Simulation summary

| Crystal | Symmetry | Case | Functional | Remark | γ_surf [J/m^2] |
|---|---|---|---|---|---|
| In₂Te(001) slab | No. 12 | 12.4 Å slab | hybrid DFT (HSE06) | doubtful: it includes the strain energy of another functional's geometry | -0.08 |